Simulation summary

the surface reaction HCOOH_ads → COOH_ads + H_ads on single-crystal Mo(110) was studied in rev-vdW-DF2 (remark: not checked against measurements), where its ΔrE for separately adsorbed species equals -0.42 eV.
The reaction PH* → P* + H* (decomposition of an adsorbed fragment; the group's H moves to a surface Ge atom that is two bonds from its site) bridging the two atoms of one dimer (Ge and Ge) on otherwise clean Si(001)-(2×1) with a Ge top layer (surface cell area 2.36 nm²) was studied in HSE06-D3(BJ)//r2SCAN+rVV10 (remark: not checked against measurements), where its reaction energy (ΔE_rxn) equals 0.46 eV.
the dissociation step *Al(CH2CHCH2)I2 → *AlI2 + *CH2CHCH2 on the (110) facet of RhAl terminated by both Al and Rh was studied in r2SCAN+rVV10//rev-vdW-DF2 (remark: this method puts whole depositions too far uphill; a pose with a barely broken bond is lower), where its ΔrE for separately adsorbed species equals 0.21 eV.
Within rev-vdW-DF2, the reaction Ti(C6H6)2* → Ti(cyclo[CCHCHCHCHCH])(C6H6)* + H* on Al-terminated γ-TiAl(110) (remark: this method puts whole depositions too far uphill) is found to have a ΔrE for separately adsorbed species of -1.11 eV.
the reaction Ir(acac)(CO)2* → Ir(CO)2* + acac* on Si-terminated IrSi(011) (axes b < a < c) (acac: acetylacetonate) was studied in r2SCAN+rVV10//rev-vdW-DF2 (remark: this method puts whole depositions too far uphill), where its ΔrE for separately adsorbed species equals -1.43 eV.
The reaction O-H* + MoCp2H2 → O-MoH2(C5H5)* + CpH (MoCp2H2 = bis(cyclopentadienyl)dihydridomolybdenum) on m-ZrO2(-111) hydroxylated with 4.5 bridging OH nm⁻² (1.33 nm² surface unit cell) was studied in rev-vdW-DF2//r2SCAN+rVV10 (remark: not checked against measurements), where its reaction energy with the products still adsorbed, referenced to the separated reactants equals 0.19 eV, its E(separated products) − E(separated reactants) equals 0.16 eV and its E_des of the gaseous product equals -0.03 eV.
Within optB88-vdW//rev-vdW-DF2, the surface reaction RuO3_ads → RuO2_ads + O_ads on single-crystal Ru(10-15) (remark: this method puts whole depositions too far uphill) is found to have a ΔrE for separately adsorbed species of -0.95 eV.
Within optB88-vdW//r2SCAN+rVV10, the reaction Zr(NMe2)4 → Zr(NMe2)3* + NMe2* (Zr(NMe2)4 = tetrakis(dimethylamido)zirconium) on bare Co(0001) (0.84 nm² cell) (remark: not checked against measurements) is found to have a reaction energy with the products still adsorbed, referenced to the separated reactants of -2.32 eV.
The reaction S-S + HF → S-F + H-S of one molecule with one S-S bond in GeS2 with an amorphous structure (at one 2.02 Å bond picked for a low product and as typical, with the attacked S bonded to 1 S and 1 Ge, and the leaving S to 1 S and 1 Ge at an angle of 105° to the bond) was studied in r2SCAN on r2SCAN+rVV10 geometries (remark: the same calculation in r2SCAN+rVV10 missed its lab check on reaction energies; a learned potential made the glass), where its energy of the product minus that of the free molecule plus the empty glass equals 0.99 eV.
adsorbed NH3 + adsorbed Cl → adsorbed NH2 + adsorbed HCl on Si-terminated tetragonal MoSi2(112) was studied in rev-vdW-DF2 (remark: not checked against measurements), where its ΔrE for separately adsorbed species equals 1.17 eV.
Within rev-vdW-DF2//r2SCAN+rVV10, the reaction O-H* + Ru(chd)(CO)3 → O-Ru(CO)3(chd·H)* (Ru(chd)(CO)3 = tricarbonyl(1,3-cyclohexadiene)ruthenium) on amorphous SiO2 with 4.1 OH per nm² (1.45 nm² cell) (remark: not checked against measurements; one patch of a glass that a learned potential made; the slab has a lower form) is found to have a reaction energy with the products still adsorbed, referenced to the separated reactants of -0.52 eV.
Within rev-vdW-DF2, the elementary step Al(C2H5)I2* → Al(C2H5)I* + I* at the Al/Sc-terminated (111) surface of Al3Sc (remark: this method puts whole depositions too far uphill) is found to have a ΔrE for separately adsorbed species of -0.07 eV.